DFT results

Mg$_{2}$AuIn (F$\bar{4}$3m) by r²SCAN => mean atomic volume 19.5 A^3/atom
paralaurionite (lead chloride hydroxide) by the Bethe-Salpeter equation (on r2SCAN's bands) => Bethe-Salpeter binding energy E$_{b}$ of the first singlet exciton 0.370 eV
CaCuBi (P6$_{3}$mc) by GGA-PBE => theoretical E$_{gap}$ 0.00 eV
PrYO2Te (P4/nmm), temperature: 300, mass of: Y, mass: 165.0 by Boltzmann equation in r2SCAN, with Y's mass set to 165 => share of κ$_{lat}$ due to interband phonon tunnelling at 300 K (r2SCAN, Boltzmann equation, mass substitution on one element) 4 %, Γ$_{4ph}$/Γ$_{total}$ of heat-carrying phonons at 300 K (r2SCAN, BTE, mass of one element changed) 11 %, phonon mean free path at 50% cumulative lattice thermal conductivity at 300 K (BTE, r2SCAN, one element's mass changed) 6.1 nm
GaGe$_{3}$Si$_{6}$ (I$\bar{4}$m2), spin polarization neglected by r²SCAN => formation energy from the elements 0.04 eV atom⁻¹
BaAlI7 (P-421m) by r2SCAN+rVV10 => theoretical E$_{gap}$ 2.08 eV
Li$_{2}$HfI$_{6}$ (R$\bar{3}$) by DD-r2SCANH with spin-orbit coupling => lowest direct band-to-band transition energy minus band gap in DD-r2SCANH 0.09 eV
LaVGe$_{3}$ (P6$_{3}$/mmc) by r2SCAN+rVV10 => D$_{calc}$ 6.95 g/cc, energy above the lowest-energy combination of other phases -55 meV/atom, E$_{coh}$ 4.93 eV atom⁻¹, DOS at the Fermi level 0.13 per eV per atom
Cs$_{2}$SbF$_{7}$ (Fm$\bar{3}$m), gap: own, wavelength: 589, thickness: 500 by r2SCAN with independent particles and r2SCAN's gap, at long wavelengths => index of refraction n(λ → ∞) at the independent-particle level 1.64, long-wavelength birefringence in the independent-particle approximation 0.000
Mg$_{2}$BiI (P$\bar{3}$m1) by HSE06 => theoretical smallest valence-to-conduction band separation at the same k-point 1.38 eV
chromic anhydride (Cmcm) by r2SCAN+rVV10 => formation energy from the elements -1.63 eV atom⁻¹; vs experimental value: CrO3 (Ama2): formation enthalpy = -139.3 kcal/mol (291 K)
antifluorite Li2S (Fm-3m) by r2SCAN+rVV10 => net magnetic moment μ 0.00 Bohr magnetons per atom